Computed values

Task: estimate the HISS result for P_C near the 4H-SiC(112̄0)/SiO₂ interface (depth 2.1 Å in 4H-SiC, interface 1) (remark: one site in one model; shallow levels aren't counted).
Answer: equilibrium charge state for E_F = E_VBM of 4H-SiC 1 e and lowest-formation-energy charge state at the 4H-SiC conduction band minimum -1 e